Simulation summary

Formula	Space group	Method	ΔE_f [eV/atom]
Ba3CdNb2O9	P-3m1	DFT-r2SCAN	-2.98
Pb3Zn2O8	C2/m	DFT-r2SCAN	-1.11
Pd3S4	R-3m	optB86b-vdW	-0.23
CaCuMg30O32	P4/mmm	r2SCAN+U	-2.96
Pd2SeS	P42	DFT-r2SCAN	-0.41
Sc4Zn	I4/mmm	DFT-PBEsol	-0.12
Li2Cu3	I4/mmm	DFT-r2SCAN	0.03
NbIr	Pmma	DFT-r2SCAN	-0.58
ordered Ba0.75Sr0.25O	Pm-3m	DFT-HSE06	-2.57
ThMnCo4	Cmmm	DFT-r2SCAN	-0.09
Ti8O13	P-1	DFT-r2SCAN	-3.14
Rb17Fe5O16	Cm	r2SCAN+U	-1.57
KAuSe2	P4/mbm	r2SCAN+rVV10	-0.68
CsLiCdTe2	I-4m2	r2SCAN+rVV10	-1.07
NH3	P212121	r2SCAN+D4	-0.35
TiTaSi	Fmmm	DFT-r2SCAN	-0.69
K2MnS2	Ibam	r2SCAN+rVV10	-1.35
Ti3OsB4	Amm2	DFT-PBEsol	-0.82
Y3BC3	P4/mmm	DFT-r2SCAN	-0.57
Pd8InBi2	Immm	DFT-r2SCAN	-0.33
ZrTa3C4	R-3m	DFT-r2SCAN	-0.77
Cu2TiSe3	C2/m	HSEsol	-0.81
Sr3GaWO7	I4mm	r2SCAN+U	-2.77
Na2MnO3	C2/m	r2SCAN+rVV10	-2.04